SiO2(101) (α-cristobalite) with 4.9 F nm⁻², etch step (*O)3SiF + F(g) → (*O)2SiF2 + *O• (F• breaking the Si-O back bond, from the Si side), 1.63 nm² surface cell
functional: HSE06-D3(BJ)//r2SCAN+rVV10
remark: this method missed its lab check on barriers; a barrierless path may exist; semilocal DFT tends to lower or remove radicals' barriers
forward activation barrier starting from the adsorbed reactant: 0.14 eV
saddle-point energy relative to the separated reactants: 0.01 eV
reverse activation energy: 0.78 eV
overall activation barrier (maximum energy increase from any state to a subsequent one): 0.14 eV

H2 on H-precovered Rh(111) (13.9 H/nm²), surface cell area 1.01 nm²
functional: RPBE//rev-vdW-DF2
remark: the same calculation in rev-vdW-DF2 missed its lab check on clean surfaces
surface binding energy of the adsorbate, E_b (negative if bound): 0.08 eV

regular Ga-O bonding site near the all-amorphous interface of Al2O3 on InGaZn4O7, 0.3 Å into the amorphous InGaZn4O7 from interface 1, total charge 0, reaction: Ga-O + H2 → Ga-H + H-O
functional: HISS
remark: one path at one site in one model; an end point may not be fully relaxed; not checked against measurements
forward activation energy: 1.14 eV

cubic C (No. 227), glide on (111) with slip vector 1/6[11-2], twinning-type slip in the glide set, adjacent to an intrinsic stacking fault
functional: PBEsol on r2SCAN geometries
remark: not checked against measurements
unstable stacking fault energy γ_usf relative to the perfect crystal, relaxed only along the fault normal: 5720 mJ/m²
generalised planar fault energy at full slip, measured from the fault-free crystal, with relaxation restricted to the normal direction: 203 mJ/m²